DFT results

Crystal; Symmetry; Method; Nearest neighbours (Er–Br) [Å]; Nearest neighbours (Na–Br) [Å]; Nearest neighbours (Cs–Br) [Å]
cubic Cs₂NaErBr₆; Fm-3m, No. 225; r2SCAN+rVV10; 2.74; 2.84; 3.95